Simulation summary

[r2SCAN with spin–orbit coupling] monoclinic CuTaO₃ [C2/m, no. 12]: spin-orbit-induced spin splitting in the valence band = 0.00 meV, α (VB spin splitting) = 0.00 eV Å, conduction-band spin splitting = 0.00 meV, spin-splitting coefficient αCB = 0.00 eV Å
[r2SCAN with spin–orbit coupling] trigonal BaPdMoO₆ [P312, no. 149]: spin-orbit-induced spin splitting in the valence band = 130 meV, conduction-band spin splitting = 4 meV
[r2SCAN with spin–orbit coupling] beta-NaSn: spin-orbit-induced spin splitting in the valence band = 0.00 meV, α (VB spin splitting) = 0.00 eV Å, conduction-band spin splitting = 0.00 meV, spin-splitting coefficient αCB = 0.00 eV Å
[r2SCAN with spin–orbit coupling] Ca3PbPo4 [Pmmm]: spin-orbit-induced spin splitting in the valence band = 0.00 meV, α (VB spin splitting) = 0.00 eV Å, conduction-band spin splitting = 0.00 meV, spin-splitting coefficient αCB = 0.00 eV Å
[r2SCAN with spin–orbit coupling] trigonal KLiPbCl₆ [P312, no. 149]: spin-orbit-induced spin splitting in the valence band = 7 meV, conduction-band spin splitting = 0.00 meV
[r2SCAN with spin–orbit coupling] KLiIBr [P3m1]: spin-orbit-induced spin splitting in the valence band = 0.00 meV, conduction-band spin splitting = 0.00 meV
[r2SCAN with spin–orbit coupling] monoclinic Mg₄NCl₅ [C2/m, no. 12]: spin-orbit-induced spin splitting in the valence band = 0.00 meV, α (VB spin splitting) = 0.00 eV Å, conduction-band spin splitting = 0.00 meV, spin-splitting coefficient αCB = 0.00 eV Å
[r2SCAN with spin–orbit coupling] monoclinic ordered K₁.₅Na₀.₅ZrTe₃ [C2/m, no. 12]: spin-orbit-induced spin splitting in the valence band = 0.00 meV, α (VB spin splitting) = 0.00 eV Å, conduction-band spin splitting = 0.00 meV, spin-splitting coefficient αCB = 0.00 eV Å
[r2SCAN with spin–orbit coupling] trigonal Na₂ThF₆ [P321, no. 150]: spin-orbit-induced spin splitting in the valence band = 6 meV, α (VB spin splitting) = 0.09 eV Å, conduction-band spin splitting = 0.00 meV
[r2SCAN with spin–orbit coupling] triclinic Mg₃Si₄O₁₀(OH)₂ [P1̄, no. 2]: spin-orbit-induced spin splitting in the valence band = 0.00 meV, α (VB spin splitting) = 0.00 eV Å, conduction-band spin splitting = 0.00 meV, spin-splitting coefficient αCB = 0.00 eV Å
[r2SCAN with spin–orbit coupling] trigonal Cs₃Mg₂GeBr₉ [P3̄m1, no. 164]: spin-orbit-induced spin splitting in the valence band = 0.00 meV, α (VB spin splitting) = 0.00 eV Å, conduction-band spin splitting = 0.00 meV, spin-splitting coefficient αCB = 0.00 eV Å
[r2SCAN with spin–orbit coupling] monoclinic YOF (yttrium oxyfluoride) [P2₁/c, no. 14]: spin-orbit-induced spin splitting in the valence band = 0.00 meV, α (VB spin splitting) = 0.00 eV Å, conduction-band spin splitting = 0.00 meV, spin-splitting coefficient αCB = 0.00 eV Å
[r2SCAN with spin–orbit coupling] rhombohedral KAgB₂Cl₈ [R3̄, no. 148]: spin-orbit-induced spin splitting in the valence band = 0.00 meV, α (VB spin splitting) = 0.00 eV Å, conduction-band spin splitting = 0.00 meV, spin-splitting coefficient αCB = 0.00 eV Å
[r2SCAN with spin–orbit coupling] RbHg2BSe4 [I222]: spin-orbit-induced spin splitting in the valence band = 32 meV, α (VB spin splitting) = 0.30 eV Å, conduction-band spin splitting = 0.00 meV, spin-splitting coefficient αCB = 0.18 eV Å
[r2SCAN with spin–orbit coupling] monoclinic ordered Sr₁.₅Ca₀.₅NCl [Cm, no. 8]: spin-orbit-induced spin splitting in the valence band = 3 meV, conduction-band spin splitting = 0.00 meV
[r2SCAN with spin–orbit coupling] triclinic C₁₀H₁₂MnO₄P [P1̄, no. 2]: spin-orbit-induced spin splitting in the valence band = 0.00 meV, α (VB spin splitting) = 0.00 eV Å, conduction-band spin splitting = 0.00 meV, spin-splitting coefficient αCB = 0.00 eV Å
[r2SCAN with spin–orbit coupling] trigonal Rb₃BaMg₂Cl₉ [P3̄m1, no. 164]: spin-orbit-induced spin splitting in the valence band = 0.00 meV, α (VB spin splitting) = 0.00 eV Å, conduction-band spin splitting = 0.00 meV, spin-splitting coefficient αCB = 0.00 eV Å
[r2SCAN with spin–orbit coupling] monoclinic Ca₄NBr₅ [C2/m, no. 12]: spin-orbit-induced spin splitting in the valence band = 0.00 meV, α (VB spin splitting) = 0.00 eV Å, conduction-band spin splitting = 0.00 meV, spin-splitting coefficient αCB = 0.00 eV Å
[r2SCAN with spin–orbit coupling] orthorhombic CuGaZrS₃ [Cmcm, no. 63]: spin-orbit-induced spin splitting in the valence band = 0.00 meV, α (VB spin splitting) = 0.00 eV Å, conduction-band spin splitting = 0.00 meV, spin-splitting coefficient αCB = 0.00 eV Å
[r2SCAN with spin–orbit coupling] monoclinic Y₄N₂Se₂S [C2/m, no. 12]: spin-orbit-induced spin splitting in the valence band = 0.00 meV, α (VB spin splitting) = 0.00 eV Å, conduction-band spin splitting = 0.00 meV, spin-splitting coefficient αCB = 0.00 eV Å
[r2SCAN with spin–orbit coupling] Cs3RbTe2 [P-4m2]: spin-orbit-induced spin splitting in the valence band = 0.00 meV, conduction-band spin splitting = 0.00 meV
[r2SCAN with spin–orbit coupling] tetragonal Tl₂TiBr₂F₄ [I4/mmm, no. 139]: spin-orbit-induced spin splitting in the valence band = 0.00 meV, α (VB spin splitting) = 0.00 eV Å, conduction-band spin splitting = 0.00 meV, spin-splitting coefficient αCB = 0.00 eV Å
[r2SCAN with spin–orbit coupling] BiCdSe2I [C2/m]: spin-orbit-induced spin splitting in the valence band = 0.00 meV, α (VB spin splitting) = 0.00 eV Å, conduction-band spin splitting = 0.00 meV, spin-splitting coefficient αCB = 0.00 eV Å
[r2SCAN with spin–orbit coupling] orthorhombic Ca₂PtO₄ [Cmmm, no. 65]: spin-orbit-induced spin splitting in the valence band = 0.00 meV, α (VB spin splitting) = 0.00 eV Å, conduction-band spin splitting = 0.00 meV, spin-splitting coefficient αCB = 0.00 eV Å
[r2SCAN with spin–orbit coupling] C14H12O2Se [C2/c]: spin-orbit-induced spin splitting in the valence band = 0.00 meV, α (VB spin splitting) = 0.00 eV Å, conduction-band spin splitting = 0.00 meV, spin-splitting coefficient αCB = 0.00 eV Å
[r2SCAN with spin–orbit coupling] tetragonal Ag₂ScInS₄ [I4̄, no. 82]: spin-orbit-induced spin splitting in the valence band = 17 meV, conduction-band spin splitting = 0.00 meV
[r2SCAN with spin–orbit coupling] rhombohedral Ba₄N₂HCl [R3̄m, no. 166]: spin-orbit-induced spin splitting in the valence band = 0.00 meV, α (VB spin splitting) = 0.00 eV Å, conduction-band spin splitting = 0.00 meV, spin-splitting coefficient αCB = 0.00 eV Å
[r2SCAN with spin–orbit coupling] rhombohedral CsAtF₂ [R3̄m, no. 166]: spin-orbit-induced spin splitting in the valence band = 0.00 meV, α (VB spin splitting) = 0.00 eV Å, conduction-band spin splitting = 0.00 meV, spin-splitting coefficient αCB = 0.00 eV Å
[r2SCAN with spin–orbit coupling] trigonal GeAtBr [P3m1, no. 156]: spin-orbit-induced spin splitting in the valence band = 100 meV, conduction-band spin splitting = 61 meV, spin-splitting coefficient αCB = 1.2 eV Å
[r2SCAN with spin–orbit coupling] monoclinic C₁₅H₁₈O₂S [P2₁, no. 4]: spin-orbit-induced spin splitting in the valence band = 0.00 meV, conduction-band spin splitting = 0.00 meV
[r2SCAN with spin–orbit coupling] tetragonal NaZnP [P4/nmm, no. 129]: spin-orbit-induced spin splitting in the valence band = 0.00 meV, α (VB spin splitting) = 0.00 eV Å, conduction-band spin splitting = 0.00 meV, spin-splitting coefficient αCB = 0.00 eV Å
[r2SCAN with spin–orbit coupling] Fr2AuAsCl6 [Fm-3m]: spin-orbit-induced spin splitting in the valence band = 0.00 meV, α (VB spin splitting) = 0.00 eV Å, conduction-band spin splitting = 0.00 meV, spin-splitting coefficient αCB = 0.00 eV Å